DFT results

Calculations on iron diffusing by the vacancy mechanism in ZrC (zirconium monocarbide) (space group No. 225) (C sublattice, paired with V_C, rich limits at the elemental references or the onset of spontaneous vacancy formation, other compounds not considered) with r2SCAN (remark: this method missed its lab check; diffusion in real samples may be far faster) yield an activation energy of diffusion with equilibrium vacancies, Zr-rich of 2.21 eV and an activation energy of diffusion with equilibrium vacancies, C-rich of 3.35 eV.
With r2SCAN, we obtain for K migration by the vacancy mechanism in Hf (space group P63/mmc) (on Hf's site, paired with a vacancy of Hf) (remark: this method missed its lab check on differences between solutes) an activation energy for diffusion including vacancy formation, thermal equilibrium vacancies of 3.15 eV and an activation energy of diffusion at a fixed vacancy concentration of 0.63 eV.
Calculations on beryllium diffusing by the vacancy mechanism in V2N (divanadium nitride) (space group No. 162) (substitutional on the V site, paired with a V vacancy, chemical potentials limited by the elemental phases or spontaneous vacancy formation, competing compounds neglected) with r2SCAN (remark: this method missed its lab check; a structure wasn't relaxed in its final electronic state; diffusion in real samples may be far faster) yield an activation energy of diffusion with equilibrium vacancies, V-rich of 4.90 eV and an activation energy of diffusion with equilibrium vacancies, N-rich of 3.26 eV.
With RPBE on r2SCAN geometries, we obtain for tungsten diffusing by the vacancy mechanism in RuAl (ruthenium monoaluminide) (space group No. 221) (W_Ru + V_Ru start, lowest-energy pair with W on the Al site, rich limits from the elemental phases or spontaneous vacancy formation, competing phases ignored) (remark: the same calculation in r2SCAN missed its lab check; an upper bound; diffusion in real samples may be far faster) an activation energy of diffusion with equilibrium vacancies, Ru-rich of 3.39 eV and an activation energy of diffusion with equilibrium vacancies, Al-rich of 2.12 eV.